When Ta2NbS6 in C2/m is calculated with r2SCAN+D4, the ΔH_f is -1.2 eV per atom.
When SbSi31O64 in C2 is calculated with HSE06, the calculated E_gap is 2.2 eV.
When M'-YTaO₄ is calculated with r2SCAN+rVV10, the crystallographic density D_x is 7.59 g/cm^3, the decomposition energy ΔE_d (compound minus competing phases) is -70 meV/atom and the cohesive energy per atom is 7.60 eV per atom. Experimentally, YTaO4 (M' monoclinic, P2/c) has a density of 7.55 g/cm³ (lightly doped phosphor).
When Mo5GeB2 in I4/mcm is calculated with LDA, the crystallographic density D_x is 9.59 g/cm^3, the decomposition energy ΔE_d (compound minus competing phases) is 36 meV/atom and the Fermi-level density of states is 0.63 per eV per atom.
When KZrS₂(0001) in R3̄m is calculated with r²SCAN, the specific surface energy is 0.5 J/m².
When CO₂ in P4₂/mnm is calculated with r2SCAN+rVV10, the bulk modulus B_0 is 11 GPa. Experimentally, CO2 (I, Pa-3) has a bulk modulus of 6.1 GPa.
We ran r2SCAN+rVV10 on As₄Te₄(102) in P2₁/c and found that its specific surface energy is 0.3 J/m².
When CsMo₃Cl₇(21̄1̄4) in P3̄1c is calculated with r2SCAN+rVV10, the valence band maximum below the vacuum level is 6.4 eV.